Task: estimate the PET-MAD-S 1.6 (machine-learned potential) result for trigonal Ga5AlN3P3 (P3m1).
Answer: heat of formation -0.4 eV per atom

Task: estimate the r²SCAN result for YZn2O6 (P-31m).
Answer: heat of formation -1.1 eV per atom

Q: What does rVV10 give for monoclinic C10H16N2O3S4 (C2/c)?
A: The heat of formation is -0.2 eV per atom.

Q: What does HSE give for tetragonal CoPd2PtNi4 (P4/mmm) (remark: doubtful: it includes the strain energy of another functional's geometry)?
A: The heat of formation is -0.2 eV per atom.

Task: estimate the SOGGA result for Ti4Cu3 (I4/mmm).
Answer: heat of formation -0.1 eV per atom

Q: What does r²SCAN give for hexagonal Sc3CoGa3Ge2 (P-62m)?
A: The heat of formation is -0.7 eV per atom.

Task: estimate the MACE-MPA-0 (machine-learned potential) result for orthorhombic CaRuN3 (Cmcm).
Answer: heat of formation -0.2 eV per atom

Task: estimate the DFT-LDA result for La2InO2 (I4/mmm) (remark: doubtful: it relaxed to a cell whose proportions differ from the given one's by over 8%).
Answer: heat of formation -2.6 eV per atom

Q: What does SevenNet-0+D3(BJ) (machine-learned potential) give for monoclinic NaHO (P21/m)?
A: The heat of formation is -1.4 eV per atom.
Experiment gives NaHO (Cmcm) a formation enthalpy of -425.61 kJ/mol (298.15 K).

Q: What does r²SCAN give for tetragonal Ni9GaGe2 (I4/mmm) (I4/mmm-type order, 67% pairs of dissimilar atoms)?
A: The heat of formation is -0.3 eV per atom.

Task: estimate the GGA-PBEsol result for orthorhombic CaLaGaSn (Amm2).
Answer: heat of formation -0.7 eV per atom

Task: estimate the HSE result for monoclinic BePb2SnTe4 (P2/m) (remark: doubtful: it includes the strain energy of another functional's geometry).
Answer: heat of formation -0.2 eV per atom

Q: What does HSE give for monoclinic IrCo2AgAl4 (C2) (remark: doubtful: it includes the strain energy of another functional's geometry)?
A: The heat of formation is -0.4 eV per atom.

Task: estimate the r²SCAN+rVV10 result for tetragonal Ti2GeAs3 (P-4m2).
Answer: heat of formation -0.7 eV per atom

Task: estimate the GGA-PBEsol result for VPt7Ge2 (I4/mmm).
Answer: heat of formation -0.4 eV per atom

Q: What does PET-MAD-S 1.6 (machine-learned potential) give for TiRh6Au2 (Immm)?
A: The heat of formation is -0.2 eV per atom.

Q: What does r²SCAN give for ZnAlSbSe (R3m)?
A: The heat of formation is -0.5 eV per atom.

Task: estimate the TPSS result for hexagonal Sc4C2SbAs (P-6m2) (remark: doubtful: it includes the strain energy of another functional's geometry).
Answer: heat of formation -0.9 eV per atom

Task: estimate the GGA-PBEsol result for orthorhombic Zr3Pd2Si3 (Cmcm).
Answer: heat of formation -1.0 eV per atom

Task: estimate the GGA-PBEsol result for orthorhombic BaBiCuTe3 (Cmcm).
Answer: heat of formation -0.7 eV per atom

Q: What does r²SCAN give for monoclinic WCr10 (C2/m) (remark: doubtful: the reference from which the result counts may be unsound)?
A: The heat of formation is 0.3 eV per atom.

Task: estimate the PET-OMat-S (machine-learned potential) result for orthorhombic Fe2Au5Si (Pbam) (remark: not the ground state).
Answer: heat of formation 0.2 eV per atom

Task: estimate the r²SCAN result for rhombohedral Au3InSn3 (R-3).
Answer: heat of formation -0.1 eV per atom

Task: estimate the mBEEF result for rhombohedral Pd2CuAl4 (R-3m) (remark: doubtful: it includes the strain energy of another functional's geometry).
Answer: heat of formation -0.7 eV per atom